formula & symmetry & case & theory & remark & result \\
\hline
orthorhombic KO (potassium peroxide) & Cmce, No. 64 & (1 1 0) face, 7.2 Å film & DFT-PBEsol & - & E$_{vac}$ − E$_{CBM}$ 0.94 eV \\
rhombohedral Al$_2$C$_5$Hf$_2$Si$_2$ & R3m, No. 160 & $\mathrm{Al_{Hf}}^{×}$ (6-fold site), 44-atom cell, from the pure elements & r2SCAN+SOC & - & ΔE$_f$ 2.92 eV \\
SrLa2CuAg5 & Amm2 & - & DFT-r2SCAN & - & theoretical density 7.230 g/cm^3; nearest-neighbor distance averaged over all atoms 2.863 Å; cell length a 3.872 Å; unit cell dimension b 14.07 Å; length of lattice vector c 8.164 Å; Cu–neighbour distance averaged over the 3 closest atoms 2.631 Å \\
hexagonal C$_2$GeNb$_4$Si & P$\bar{6}$m2, No. 187 & - & DFT-r2SCAN & - & cell length a 3.247 Å; length of lattice vector c 12.39 Å; theoretical density 7.284 g/cm^3; nearest-neighbor distance averaged over all atoms 2.330 Å; min. internuclear distance 2.208 Å \\
orthorhombic CaCuO$_2$ & Cmcm, No. 63 & (0 0 1) face, 3.8 Å film & HSE12s & doubtful: this k-mesh is coarse for a metal & E$_{vac}$ − E$_{CBM}$ 3.91 eV \\
monoclinic KMnF$_4$ (potassium tetrafluoromanganate(III)) & P2$_1$/c, No. 14 & (0 1 0) face, 11.5 Å film & BEEF-vdW & doubtful: it includes the strain energy of another functional's geometry & γ$_{surf}$ 0.35 J/m² \\
Mg2Zn2S3Te & Cm & (010) surface, 4.0 Å film & rev-vdW-DF2 & - & E$_{vac}$ − E$_{CBM}$ 3.41 eV \\
orthorhombic CdMgSSe & Pmc2$_1$, No. 26 & $\mathrm{Bi_{S}}$, 1 in 8 & DFT-r2SCAN & - & cell length a 4.252 Å; unit cell dimension b 7.203 Å; length of lattice vector c 6.900 Å; ⟨d⟩ from the doped site to its 4 NNs 2.844 Å; relative variation of the volume per atom 2.752 % \\
orthorhombic As$_3$Fe$_2$Ti$_4$ & Amm2, No. 38 & - & DFT-PBEsol & - & magnetic moment 0.24 μB per atom \\
hexagonal Ag$_3$LaZn$_2$ & P6/mmm, No. 191 & $\mathrm{Ag_{Zn}}^{×}$, 36-atom cell & optPBE-vdW & - & electronic DOS in a window of about ±0.4 eV centered on the Fermi energy 0.580 states/eV per atom \\
1T-titanium diselenide & - & $\mathrm{Y_{Ti}}$, 1 in 9 & r2SCAN+rVV10 & - & electronic DOS in a window of about ±0.4 eV centered on the Fermi energy 0.202 states/eV per atom \\
tetragonal Hf$_2$La$_2$O$_5$Se$_2$ & I4/mmm, No. 139 & (1 0 1) face, 4.0 Å film & N12 & - & E$_{vac}$ − E$_{CBM}$ 2.48 eV \\
monoclinic Ag$_3$Au$_4$Sn$_2$ & C2/m, No. 12 & (1 0 0) face, 4.4 Å film & DFT-HSE06 & - & vacuum work function 3.99 eV \\
orthorhombic CrCu$_2$Se$_4$Si & Fmm2, No. 42 & - & DFT-PBEsol & - & V/N 20.9 Å³/atom \\
Ti2ZnAl2Ga & P2/m & - & DFT-r2SCAN & - & cell length a 3.833 Å; unit cell dimension b 4.012 Å; length of lattice vector c 6.304 Å; theoretical density 5.120 g/cm^3; nearest-neighbor distance averaged over all atoms 2.706 Å; Al–neighbour distance averaged over the 12 closest atoms 2.800 Å \\
monoclinic AlO$_3$V & C2/m, No. 12 & - & TASK & - & magnetic moment 0.40 μB per atom \\